DFT results

## Sc7As2Te2 in Imm2, No. 44, neutral V_Sc (5-fold site), 33-atom supercell, elemental reference states
r2SCAN results
formation energy E_f: 1.43 eV

## CuGe2P3 in Cc, No. 9, neutral V_P (site 3 of 3), 36-atom supercell, elemental reference states
PBEsol results
formation energy E_f: 1.82 eV

## Hf5Ru6Sn in Immm, neutral Ru vacancy (14-fold site), 24-atom cell, from the pure elements
PET-OMAD-S (machine-learned potential) results
formation energy E_f: 1.97 eV

## Tl2HgSiSe4 in I-42m, neutral Tl vacancy, 32-atom cell, from the pure elements
r2SCAN results
formation energy E_f: 1.51 eV

## ordered Cd0.5Zn0.5O in Cmmm, No. 65, neutral V_O (next to 2 Cd and 2 Zn), 32-atom supercell, elemental reference states
SevenNet-l3i5+D3(BJ) (machine-learned potential) results
formation energy E_f: 2.82 eV

## Ti3PtC2 in P63/mmc, neutral Ti vacancy (3-fold site), 48-atom cell, from the pure elements
HSE06 results
remark: doubtful: it includes the strain energy of another functional's geometry
formation energy E_f: 5.36 eV

## ordered La4Ge2.5Sn0.5 in I-4, No. 82, neutral V_La (3-fold site), 28-atom supercell, elemental reference states
r2SCAN results
formation energy E_f: 3.71 eV

## SrIrGe3 in I4mm, No. 107, neutral V_Ir, 25-atom supercell, elemental reference states
r2SCAN+SOC results
remark: doubtful: it includes the strain energy of another functional's geometry
formation energy E_f: 2.29 eV

## Sc4PtAu3 in Pmmm, No. 47, neutral V_Au (8-fold site), 32-atom supercell, elemental reference states
r2SCAN results
formation energy E_f: 1.81 eV

## In3As2Sb in P-3m1, No. 164, neutral Sb_i, 24-atom supercell, elemental reference states
LDA results
formation energy E_f: 1.64 eV

## V3Mo5 in Im-3m, neutral Mo vacancy (next to 2 Mo and 6 V), 32-atom cell, Mo-rich
HSE06 results
remark: doubtful: it includes the strain energy of another functional's geometry
formation energy E_f: 4.32 eV

## UFeGa5 in P4/mmm, neutral Ga vacancy (12-fold site), 28-atom cell, from the pure elements
vdW-DF2 results
remark: doubtful: it includes the strain energy of another functional's geometry
formation energy E_f: 0.76 eV

## CsCdN3O6 in R3, neutral N interstitial, 33-atom cell, from the pure elements
r2SCAN+rVV10 results
formation energy E_f: 2.42 eV

## Gd2Si2O7 in P21/c, neutral O vacancy (site 4 of 4), 44-atom cell, from the pure elements
HSE06 results
remark: doubtful: it includes the strain energy of another functional's geometry
formation energy E_f: 6.08 eV

## Bi5Sb7 in Cm, No. 8, neutral Sb_Bi (site 1 of 3), Bi-rich case, periodic cell with 36 atoms
HSE06 results
remark: doubtful: it includes the strain energy of another functional's geometry
formation energy E_f: 0.01 eV

## LiFeO3 in P1, neutral Li vacancy (site 2 of 2), 30-atom cell, from the pure elements
PBEsol results
remark: not the ground state
formation energy E_f: 4.08 eV

## PdNi2Si2 in P4/mbm, No. 127, neutral V_Ni, 30-atom supercell, elemental reference states
PBEsol results
formation energy E_f: 1.18 eV

## MgYAu2 in P4/mmm, No. 123, neutral V_Au, 32-atom supercell, elemental reference states
PBEsol results
formation energy E_f: 1.61 eV

## Ga2AlP2As in P3m1, No. 156, neutral V_Al (next to 1 As and 3 P), 36-atom supercell, elemental reference states
SevenNet-0 (machine-learned potential) results
formation energy E_f: 3.26 eV

## TaRu3IrCo3 in P-4m2, neutral Co vacancy (next to 4 Co, 4 Ir and 4 Ru), 32-atom cell, from the pure elements
r2SCAN+rVV10 results
formation energy E_f: 1.76 eV

## HfSeTe in Cm, No. 8, neutral Hf_Te (site 3 of 3), 27-atom supercell, elemental reference states
optB88-vdW results
remark: doubtful: it includes the strain energy of another functional's geometry
formation energy E_f: 3.74 eV

## Ge3As2P in C2/m, No. 12, neutral O_i, 36-atom supercell, elemental reference states
optPBE-vdW results
remark: doubtful: it includes the strain energy of another functional's geometry
formation energy E_f: -1.94 eV

## MgAs2O6 in P-31m, No. 162, neutral As_i, 27-atom supercell, elemental reference states
MACE-MPA-0 (machine-learned potential) results
formation energy E_f: 5.78 eV

## Cd6SSe2Te3 in P-4m2, No. 115, neutral V_Cd (site 1 of 3), 24-atom supercell, elemental reference states
PBEsol results
remark: doubtful: the cell, or its vacuum, may be too small for this result
formation energy E_f: 2.29 eV

## ordered Sb2S1.5Se1.5 in P21/m, No. 11, neutral V_Sb (next to 3 S and 3 Se), 40-atom supercell, elemental reference states
rev-vdW-DF2 results
formation energy E_f: 2.81 eV

## Sn2Si5CGe6 in P1, No. 1, neutral Cu_i, 28-atom supercell, elemental reference states
PBEsol results
remark: doubtful
formation energy E_f: 0.34 eV

## Ca3Pt7Al2 in C2/m, neutral Al-on-Ca antisite (20-fold site), 36-atom cell, from the pure elements
MACE-MPA-0 (machine-learned potential) results
formation energy E_f: 2.19 eV

## Bi3Sb3Se2Te7 in P1, No. 1, neutral V_Bi (next to 1 Se and 5 Te), 30-atom supercell, elemental reference states
r2SCAN+D3(BJ) results
formation energy E_f: 2.02 eV

## K3BiO4 in P-1, neutral O interstitial, 32-atom cell, from the pure elements
LDA results
remark: doubtful: it includes the strain energy of another functional's geometry
formation energy E_f: -0.01 eV

## Ba2Pt6AlP in R-3m, neutral Al-on-Pt antisite, 30-atom cell, from the pure elements
PET-MAD-S 1.6 (machine-learned potential) results
formation energy E_f: 0.10 eV

## SiAs2, neutral Si vacancy (site 2 of 2) in a sheet, 48-atom cell, As-rich
LDA results
remark: doubtful: it includes the strain energy of another functional's geometry
formation energy E_f: 2.36 eV

## filled β-Mn-type Mo3Ni2N, neutral V_N, 24-atom supercell, elemental reference states
MACE-MPA-0 (machine-learned potential) results
formation energy E_f: 1.51 eV